α-cristobalite SiO2(101) with 4.9 single silanols per nm², etch step (*NH)SiF3 + HF(g) + H2O(g) → *NH2 + H2O(g) + SiF4(g) (HF breaking the last Si-N back bond, with H2O as the proton's relay), 1.63 nm² cell by HSE06-D3(BJ)//r2SCAN+rVV10 with a CCSD(T) cluster correction (remark: not checked against measurements; the reference surface relaxed to a lower form) -> energy change on co-adsorbing the two unreacted molecules (negative means bound) -1.06 eV, energy of the separated products relative to the separated reactants -0.51 eV, ΔE (separated reactants → adsorbed products) -1.19 eV
zirconium carbide (Fm-3m), Sc diffusion via vacancies, on Zr's site, paired with a vacancy of Zr by optB86b-vdW on r2SCAN geometries (remark: not checked against measurements) -> vacancy–solute binding energy, positive for attraction 0.83 eV
gallium zinc oxide (amorphous, 1 Ga per 5 Zn), Zn atom (neighbours O at 1.93, 1.95 and 1.98 Å; H at 1.67 Å; nearest metal Zn at 2.55 Å; 1.67 Å from the defect) at an O vacancy holding one H (charge +1; as H on metal; the missing O was bonded to 5 Zn; nearest metals Zn at 2.1 Å, Zn at 2.1 Å, Zn at 2.4 Å, Zn at 2.4 Å and Zn at 2.8 Å) by LAK ΔSCF on r2SCAN geometries (remark: not checked against measurements; a learned potential made the glass; without the cell's charged background, about 0.2 eV higher per unit of positive charge) -> XPS chemical shift ΔEb of the Zn 2p level relative to its mean in the defect-free film 0.45 eV
reactant complex (RC) of the protolysis MoI4(g) + N2H4(g) → Mo(NH2NH)I3(g) + HI(g), triplet by PW6B95-D3(BJ)//ωB97X-D3(BJ) (remark: not checked against measurements) -> enthalpy at 298 K with respect to the infinitely separated reactants -101.6 kJ/mol
indium zinc oxide (amorphous, 1 In per 5 Zn), O atom (bonded to 1 In and 3 Zn; to 2 In and 3 Zn without the defect; 2.66 Å from the defect) at an O vacancy holding one H (charge +1; as H on metal; the missing O was bonded to 4 Zn; nearest metals Zn at 1.9 Å, Zn at 1.9 Å, Zn at 2.1 Å, Zn at 2.6 Å and Zn at 3.2 Å) by LAK on r2SCAN geometries (remark: such values missed their lab check; a learned potential made the glass) -> NQCC C_Q for ¹⁷O 1.25 MHz
rhombohedral LaAlO3 (R-3c), vacancy of La, net spin 1 μB at charge -2 and 0 μB at charge -3 by HSE06 (remark: from an extrapolated curve; such values missed their lab check) -> relaxation energy in charge state -2, from the equilibrium geometry of charge state -3 1.06 eV, dimensionless Huang–Rhys coupling constant S for the defect relaxing in charge state -2 from its charge -3 geometry 43
indium gallium oxide (amorphous, 2 In per 1 Ga), O atom (bonded to 4 In; 3.03 Å from the defect) at interstitial H (charge -1; as a hydroxyl; nearest metals Ga at 2.4 Å, In at 2.5 Å, In at 2.6 Å, In at 2.6 Å and In at 2.9 Å) by LAK on r2SCAN geometries (remark: such values missed their lab check; a learned potential made the glass; it may ionize in a larger cell; metals trap two of the electrons, and in HSE06 such forms are almost never as stable as charge +1) -> NQCC C_Q for ¹⁷O 1.61 MHz
clean (100) surface of TiN, C atom (in C2H5; bonded to 2 H and C, and to Ti of the surface) of the adsorbed product of the step GaEt3 → GaEt2* + Et*, coverage 0.86 per nm² by RPBE ΔSCF on r2SCAN+rVV10 geometries (remark: not checked against measurements; the product may have lower forms) -> C 1s core-level shift vs. C bonded to 3 H and C in gaseous TEGa (adsorbate-free surface work function added) -4.38 eV
β-Si3N4(10-10) with 4.5 NH2 and 4.5 NH per nm², band of the antisymmetric N-H stretch of NH2 bonded to Si (2 modes per cell) at the reacting site after the step N-H* + HfCl4 → N-HfCl3* + HCl, 1.3 nm² cell by rev-vdW-DF2 (remark: such values missed their lab check in r2SCAN+rVV10; the product may have lower forms) -> harmonic vibrational frequency (intensity-weighted average) 3503 1/cm
amorphous In-Ga oxide (In:Ga = 1:2), O atom (bonded to 2 In and 1 Ga; 2.81 Å from the defect) at an O vacancy holding one H (charge +1; as H on metal; the missing O was bonded to 1 In and 3 Ga; nearest metals Ga at 1.9 Å, Ga at 1.9 Å, Ga at 2.4 Å, In at 2.7 Å and Ga at 3.2 Å) by r2SCAN (remark: such values missed their lab check; a learned potential made the glass) -> NQCC C_Q for ¹⁷O 5.09 MHz, quadrupolar asymmetry 0.11
TaC (Fm-3m), Be on Ta's site, rich limits set by the pure elements or spontaneous vacancies, ignoring other compounds by r2SCAN (remark: not checked against measurements) -> dissolution energy of Be from bulk Be (Ta-rich) 1.85 eV, dissolution energy of Be from bulk Be (C-rich) 1.22 eV
sublimation Os2(C5Me5)2H4(s) → Os2(C5Me5)2H4(g), molecular crystal, space group P2/c, 2 formula units per primitive cell by rev-vdW-DF2 (remark: this method missed its lab check on differences between like compounds) -> ΔE_ZPE (gas minus crystal) 0.8 kJ/mol
breaking of the silicon–oxygen bond of Si(OSiH3)(OH)F-OSiH3, a cluster mimicking SiO2, by the F⁻ anion with the NH4⁺ cation in water, 3 further explicit waters, etchant at 1 mol/L, its parts already together, associative path by ωB97M-V/C-PCM//B3LYP-D4 (remark: this method missed its lab check; in ωB97M-V/SMD it lies below a neighboring minimum, so is no barrier from that side) -> free energy of the Si–F bond-forming transition state TS1 relative to the isolated reactants at 25 °C 25.8 kJ/mol, free energy of the second transition state (2 hydrogen transfers) with respect to the isolated reactants at 25 °C 55.4 kJ/mol
gaseous HfCl4(thf), name: tetrachloro(tetrahydrofuran)hafnium by G0W0@ωB97X-D3(BJ)//ωB97X-D3(BJ) (remark: not checked against measurements) -> binding energy of occupied level 25 counted down from the HOMO, degenerate levels counted once 33.3 eV
V2N (P-31m), Si migration by the vacancy mechanism, on V's site, paired with a vacancy of V, rich limits set by the pure elements or spontaneous vacancies, ignoring other compounds by RPBE on r2SCAN geometries (remark: the same calculation in r2SCAN missed its lab check; diffusion in real samples may be far faster) -> Ea for diffusion, equilibrium cv, V-rich 4.47 eV, Ea for diffusion, equilibrium cv, N-rich 3.20 eV
CF2 on clean α-Al2O3(1-102), coverage 0.82 per nm², intact by r2SCAN+rVV10 (remark: not checked against measurements; at best metastable, as a reacted form is lower in r2SCAN+rVV10; a bond of the surface opens) -> E_slab+ads − E_slab − E_ads,free -1.43 eV
wurtzite AlN (P63mc), O on N's site next to Ti on Al's site, charge +1, spin 1/2, about Cs symmetry, nucleus: Al with 4 N at 1.87 to 1.91 Å, 2.98 Å from the atom with the most spin, mean of 2 alike by DD-PBE0 on HSE06 geometries (remark: the isotropic part lacks core polarization) -> ²⁷Al isotropic hyperfine coupling constant 2.81 MHz, ²⁷Al anisotropic hyperfine constant b (A∥ = a + 2b) 0.69 MHz
Mn adatom on monolayer WS2, biaxial tensile strain ε = 1.5%, single-adatom limit by PBEsol (remark: the same calculation in r2SCAN+rVV10 missed its lab check on barriers; a closer site of lower spin may have been missed; functionals disagree on its spin) -> hopping barrier along the easiest diffusion direction 0.386 eV
reaction SiH3Cl* → SiH2Cl* + H* on Si-terminated TaSi2(10-12) precovered with 7.9 CH3 per nm², 1.53 nm² cell by optB88-vdW//rev-vdW-DF2 (remark: the same calculation in rev-vdW-DF2 missed its lab check on clean surfaces' barriers; the surface itself rearranges; an adsorbed state may be short-lived; it may split as it lands; the layer has a lower arrangement that the search missed) -> activation barrier relative to the adsorbed reactant 0.09 eV
wurtzite gallium nitride (P63mc), Ca–Fe defect pair (Ca_Ga–Fe_Ga), charge 0, spin 2, about Cs symmetry, nucleus: Ga with 4 N at 1.93 to 1.98 Å, 3.13 Å from the atom with the most spin, mean of 2 alike by HSE06 -> CQ(⁶⁹Ga) 13.5 MHz, η_EFG 0.15, Voronoi spin population of the atom 0.005 electrons, s-projected spin magnetization within the atom's PAW sphere 0.002 electrons, p-projected spin magnetization within the atom's PAW sphere 0.002 electrons, integrated d spin density inside the atomic PAW sphere 0.001 electrons
gaseous Ir(C4H6), name: (butadiene)iridium by binary-encounter-Bethe (BEB) theory on G0W0 levels//ωB97X-D3(BJ) (remark: not checked against measurements) -> Maxwellian electron-impact ionization rate coefficient at Te = 2 eV 2e-15 m³/s, Maxwellian electron-impact ionization rate coefficient at Te = 3 eV 9.7e-15 m³/s, Maxwellian electron-impact ionization rate coefficient at Te = 5 eV 4.3e-14 m³/s, Maxwellian electron-impact ionization rate coefficient at Te = 10 eV 1.7e-13 m³/s
[Ti(C6H13NO3)(OH)2] in aqueous solution, distorted octahedral, singlet, ligand bound by 2 alcohol O, 1 alcohol OH and 1 amine N, protonated at coordinated alcohol O; ligand, in any protonation state: triethanolamine by ωB97M-V/SMD//B3LYP-D4 with no outer waters -> IAO charge on Ti 1.41 e, intrinsic atomic orbital charge on the triethanolamine ligand -0.54 e, average intrinsic atomic orbital (IAO) charge per OH ligand -0.44 e, IAO partial charge of the most positively charged hydrogen atom 0.416 e
(0001)-oriented wurtzite ZnO between short-circuited (110)-oriented IrAl electrodes, 8 cation planes thick, CsCl-type IrAl strained to fit the film, abrupt single-domain model by PBEsol on r2SCAN+rVV10 geometries (remark: the same calculation in r2SCAN+rVV10 missed its lab check; the electrode is strained by up to 6.5%; an electrode reconstructed; a band edge is near the Fermi level in r2SCAN+rVV10, so carriers may spill into the film; includes any change in the interface's bonding) -> electron barrier change ΔΦn upon polarization switching (away from the electrode minus toward it) -0.30 eV
BeSe (F-43m), cleavage on the (100) plane, cut between atomic planes 1.29 Å apart, with Se outermost on one side and Be on the other by r2SCAN (remark: not checked against measurements) -> peak tensile stress in unrelaxed cleavage 33.2 GPa, displacement jump at peak traction 0.9 Å